CsYHf₂Te₆ (Cmc2₁, No. 36), temperature: 900, bands: hse06, carriers: holes, doping: 19 by phonons at Γ and the response to a field (r2SCAN+rVV10) => ε_static as supplied to AMSET 18.5, effective phonon energy for polar optical scattering 16 meV
Sc₄C₃ (I4̄3d, No. 220) by phonons at Γ and the response to a field (r2SCAN) => ε_static as supplied to AMSET 51.9, effective phonon energy for polar optical scattering 56 meV
AgCu₅O₃ (P3̄m1, No. 164), temperature: 600, bands: hse06, carriers: holes, doping: 19 by phonons at Γ and the response to a field (r2SCAN) => ε_static as supplied to AMSET 9.7, effective phonon energy for polar optical scattering 19 meV
LaY3Rh3PtSbTe3 (Amm2), temperature: 600, bands: hse06, carriers: holes, doping: 19 by phonons at Γ and the response to a field (r2SCAN) => ε_static as supplied to AMSET 20.8, effective phonon energy for polar optical scattering 20 meV
monoclinic gallium telluride by phonons at Γ and the response to a field (r2SCAN+rVV10) => ε_static as supplied to AMSET 10.7, effective phonon energy for polar optical scattering 23 meV
RhIrS₃ (Pca2₁, No. 29), temperature: 600, bands: hse06, carriers: electrons, doping: 19 by phonons at Γ and the response to a field (r2SCAN+rVV10) => ε_static as supplied to AMSET 19.9, effective phonon energy for polar optical scattering 30 meV
AgCu2PSe4 (I-42m), temperature: 600, bands: hse06, carriers: holes, doping: 19 by phonons at Γ and the response to a field (r2SCAN) => ε_static as supplied to AMSET 13.3, effective phonon energy for polar optical scattering 21 meV
Ag₂ZnSiTe₄ (Pc, No. 7), temperature: 600, bands: hse06, carriers: electrons, doping: 19 by phonons at Γ and the response to a field (r2SCAN) => ε_static as supplied to AMSET 10.7, effective phonon energy for polar optical scattering 20 meV
Mg3AsP (P3m1), temperature: 900, bands: hse06, carriers: electrons, doping: 19 by phonons at Γ and the response to a field (r2SCAN+rVV10) => ε_static as supplied to AMSET 20.4, effective phonon energy for polar optical scattering 36 meV
Zn2AuGaTe4 (I-42m), temperature: 600, bands: hse06, carriers: holes, doping: 19 by phonons at Γ and the response to a field (r2SCAN) => ε_static as supplied to AMSET 13.3, effective phonon energy for polar optical scattering 21 meV
Te₂Se (P2₁/c, No. 14), temperature: 300, bands: hse06, carriers: holes, doping: 19 by phonons at Γ and the response to a field (r2SCAN) => ε_static as supplied to AMSET 17.1, effective phonon energy for polar optical scattering 7 meV
LiAuGa2Te4 (I-4) by phonons at Γ and the response to a field (r2SCAN+rVV10) => ε_static as supplied to AMSET 12.3, effective phonon energy for polar optical scattering 16 meV